First-principles data

Formula & Functional & Remark & Reaction threshold energy from thermochemistry at 0 K [eV] \\
\hline
gas-phase dissociative electron attachment e⁻ + V(NtBu)Br3 → V(NtBu)Br2 + Br⁻ & B2GP-PLYP-D3(BJ)//ωB97X-D3(BJ) & not checked against measurements; the double hybrid and the other functionals disagree; spin-contaminated & 1.13 \\